First-principles data

r²SCAN shifted to the HSE06 gap gives orthorhombic Ca<sub>2</sub>(PO<sub>4</sub>)Br in Pbcm an E<sub>onset</sub> (direct absorption, α = 1/μm) of 6.00 eV, a calculated excess of the optical onset over the energy gap of 0.09 eV, an E<sub>onset</sub> (direct absorption, α = 10/μm) of 7.22 eV, a direct optical absorption coefficient α at λ = 589 nm of 0.00 per μm and a photovoltaic efficiency limit of a 0.5 μm film from direct optical transitions of 0.0 %.

r²SCAN+U shifted to the HSE06 gap gives tetragonal LiCaWF<sub>8</sub> in I-4 an E<sub>onset</sub> (direct absorption, α = 1/μm) of 6.15 eV, a calculated excess of the optical onset over the energy gap of 2.67 eV, an E<sub>onset</sub> (direct absorption, α = 10/μm) of 6.91 eV, a direct optical absorption coefficient α at λ = 589 nm of 0.00 per μm and a photovoltaic efficiency limit of a 0.5 μm film from direct optical transitions of 0.1 %.

r²SCAN+U shifted to the HSE06 gap gives Na2NiF5 in C2/c an E<sub>onset</sub> (direct absorption, α = 1/μm) of 4.41 eV, a calculated excess of the optical onset over the energy gap of 0.66 eV, an E<sub>onset</sub> (direct absorption, α = 10/μm) of 5.27 eV, a direct optical absorption coefficient α at λ = 589 nm of 0.00 per μm and a photovoltaic efficiency limit of a 0.5 μm film from direct optical transitions of 0.1 %.

r²SCAN shifted to the HSE06 gap gives tetragonal BaWO<sub>4</sub> in I4<sub>1</sub>/amd an E<sub>onset</sub> (direct absorption, α = 1/μm) of 6.24 eV, a calculated excess of the optical onset over the energy gap of 0.14 eV, an E<sub>onset</sub> (direct absorption, α = 10/μm) of 6.64 eV, a direct optical absorption coefficient α at λ = 589 nm of 0.00 per μm and a photovoltaic efficiency limit of a 0.5 μm film from direct optical transitions of 0.0 %.

r²SCAN shifted to the HSE06 gap gives trigonal SrCa<sub>2</sub>S<sub>3</sub> in P-3m1 an E<sub>onset</sub> (direct absorption, α = 1/μm) of 4.16 eV, a calculated excess of the optical onset over the energy gap of 0.77 eV, an E<sub>onset</sub> (direct absorption, α = 10/μm) of 4.27 eV, a direct optical absorption coefficient α at λ = 589 nm of 0.00 per μm and a photovoltaic efficiency limit of a 0.5 μm film from direct optical transitions of 0.0 %.

r²SCAN+U shifted to the HSE06 gap gives tetragonal MgGaCrO<sub>4</sub> in P4<sub>1</sub>22 an E<sub>onset</sub> (direct absorption, α = 1/μm) of 5.34 eV, a calculated excess of the optical onset over the energy gap of 0.14 eV, an E<sub>onset</sub> (direct absorption, α = 10/μm) of 6.60 eV, a direct optical absorption coefficient α at λ = 589 nm of 0.00 per μm and a photovoltaic efficiency limit of a 0.5 μm film from direct optical transitions of 0.0 %.

r²SCAN shifted to the HSE06 gap gives trigonal YOF an E<sub>onset</sub> (direct absorption, α = 1/μm) of 6.66 eV, a calculated excess of the optical onset over the energy gap of 0.02 eV, an E<sub>onset</sub> (direct absorption, α = 10/μm) of 7.64 eV, a direct optical absorption coefficient α at λ = 589 nm of 0.00 per μm and a photovoltaic efficiency limit of a 0.5 μm film from direct optical transitions of 0.0 %.

r²SCAN shifted to the HSE06 gap predicts that trigonal K<sub>2</sub>NaH<sub>3</sub> in P-3m1 has an E<sub>onset</sub> (direct absorption, α = 1/μm) of 4.59 eV, a calculated excess of the optical onset over the energy gap of 0.12 eV, an E<sub>onset</sub> (direct absorption, α = 10/μm) of 4.69 eV, a direct optical absorption coefficient α at λ = 589 nm of 0.00 per μm and a photovoltaic efficiency limit of a 0.5 μm film from direct optical transitions of 0.0 %.

r²SCAN+rVV10 shifted to the HSE06 gap predicts that rhombohedral Cs<sub>8</sub>H<sub>3</sub>Br<sub>4</sub>Cl in R-3m has an E<sub>onset</sub> (direct absorption, α = 1/μm) of 4.36 eV, a calculated excess of the optical onset over the energy gap of 0.15 eV, an E<sub>onset</sub> (direct absorption, α = 10/μm) of 4.65 eV, a direct optical absorption coefficient α at λ = 589 nm of 0.00 per μm and a photovoltaic efficiency limit of a 0.5 μm film from direct optical transitions of 0.0 %.

r²SCAN+U+rVV10 shifted to the HSE06 gap gives rhombohedral CrF<sub>3</sub> in R-3 an E<sub>onset</sub> (direct absorption, α = 1/μm) of 5.44 eV, a calculated excess of the optical onset over the energy gap of 0.03 eV, an E<sub>onset</sub> (direct absorption, α = 10/μm) of 6.20 eV, a direct optical absorption coefficient α at λ = 589 nm of 0.00 per μm and a photovoltaic efficiency limit of a 0.5 μm film from direct optical transitions of 0.0 %.

r²SCAN shifted to the HSE06 gap gives Li2AgNbS4 in Pmn21 an E<sub>onset</sub> (direct absorption, α = 1/μm) of 2.94 eV, a calculated excess of the optical onset over the energy gap of 0.12 eV, an E<sub>onset</sub> (direct absorption, α = 10/μm) of 2.99 eV, a direct optical absorption coefficient α at λ = 589 nm of 0.00 per μm and a photovoltaic efficiency limit of a 0.5 μm film from direct optical transitions of 5.2 %.

r²SCAN+rVV10 shifted to the HSE06 gap gives monoclinic Rb<sub>2</sub>H<sub>2</sub>Te in C2/c an E<sub>onset</sub> (direct absorption, α = 1/μm) of 4.15 eV, a calculated excess of the optical onset over the energy gap of 0.17 eV, an E<sub>onset</sub> (direct absorption, α = 10/μm) of 4.22 eV, a direct optical absorption coefficient α at λ = 589 nm of 0.00 per μm and a photovoltaic efficiency limit of a 0.5 μm film from direct optical transitions of 0.0 %.

r²SCAN shifted to the HSE06 gap predicts that monoclinic Na<sub>2</sub>HoIO<sub>6</sub> in P2<sub>1</sub>/c (remark: 4f levels left out) has an E<sub>onset</sub> (direct absorption, α = 1/μm) of 5.02 eV, a calculated excess of the optical onset over the energy gap of 0.35 eV, an E<sub>onset</sub> (direct absorption, α = 10/μm) of 5.70 eV, a direct optical absorption coefficient α at λ = 589 nm of 0.00 per μm and a photovoltaic efficiency limit of a 0.5 μm film from direct optical transitions of 0.0 %.

r²SCAN shifted to the HSE06 gap gives tetragonal PdSO<sub>4</sub> in P4<sub>2</sub>/m an E<sub>onset</sub> (direct absorption, α = 1/μm) of 3.80 eV, a calculated excess of the optical onset over the energy gap of 0.21 eV, an E<sub>onset</sub> (direct absorption, α = 10/μm) of 3.87 eV, a direct optical absorption coefficient α at λ = 589 nm of 0.00 per μm and a photovoltaic efficiency limit of a 0.5 μm film from direct optical transitions of 0.2 %.

r²SCAN+rVV10 shifted to the HSE06 gap predicts that monoclinic C<sub>12</sub>H<sub>14</sub>Br<sub>2</sub>CdN<sub>2</sub> in P2<sub>1</sub>/c has an E<sub>onset</sub> (direct absorption, α = 1/μm) of 4.66 eV, a calculated excess of the optical onset over the energy gap of 0.41 eV, an E<sub>onset</sub> (direct absorption, α = 10/μm) of 5.23 eV, a direct optical absorption coefficient α at λ = 589 nm of 0.00 per μm and a photovoltaic efficiency limit of a 0.5 μm film from direct optical transitions of 0.0 %.

r²SCAN+rVV10 shifted to the HSE06 gap predicts that PbSbF7 in P-1 has an E<sub>onset</sub> (direct absorption, α = 1/μm) of 5.90 eV, a calculated excess of the optical onset over the energy gap of 0.38 eV, an E<sub>onset</sub> (direct absorption, α = 10/μm) of 6.36 eV, a direct optical absorption coefficient α at λ = 589 nm of 0.00 per μm and a photovoltaic efficiency limit of a 0.5 μm film from direct optical transitions of 0.0 %.